amorphous HfO2 with 6.7×10¹⁴ OH/cm², (cyclopentadienyl)tris(dimethylamido)zirconium adsorbed on a full inhibitor layer of butanethiol (bound by BuSH + OH* → C4H9S* + H2O; 3.3 per nm²), less one molecule per cell,, 1.19 nm² cell by transition-state theory on rev-vdW-DF2//r2SCAN+rVV10 (remark: not checked against measurements; one patch of a glass that a learned potential made; with estimated vibrations) -> Arrhenius activation energy of molecular desorption (250 °C) 0.80 eV, log10 of the rate constant of molecular desorption in s⁻¹ (150 °C) 9.5, log10 of the rate constant of molecular desorption in s⁻¹ (250 °C) 11.3, log10 of the rate constant of molecular desorption in s⁻¹ (350 °C) 12.6